A (100) slab of Cs2SbOF5 (No. 107) (6.3 Å thick film) was studied in DFT-PBEsol, where its conduction band minimum below the vacuum level equals 2.72 eV.
A (100) slab of Cu2TlCsCl4 (No. 23) (14.7 Å thick film) was studied in r²SCAN+D3(BJ)-ATM, where its conduction band minimum below the vacuum level equals 2.69 eV.
A (100) slab of AlGaAs2 (No. 44) (9.3 Å thick film) was studied in DFT-r2SCAN, where its conduction band minimum below the vacuum level equals 4.76 eV.
A (100) slab of stetindite (cerium(IV) silicate) (10.5 Å thick film) was studied in DFT-r2SCAN, where its conduction band minimum below the vacuum level equals 5.75 eV.
Within r²SCAN+D3(BJ), a two-dimensional crystal of BiMgSrI (No. 166) (thickness 1 layer) is found to have a conduction band minimum below the vacuum level of 3.43 eV.
Within DFT-r2SCAN, the (101) surface of Ca3W2N6 (I4/mmm) (7.6 Å film) is found to have a conduction band minimum below the vacuum level of 3.17 eV.
Within r²SCAN+D4, a (100) slab of barium trisulfide (No. 41) (10.3 Å thick film) is found to have a conduction band minimum below the vacuum level of 3.02 eV.
V_Ta^{×} in a sheet of TaOI2 (calculated in a cell of 32 atoms) was studied in HISS (remark: doubtful), where its conduction band minimum below the vacuum level equals 4.95 eV.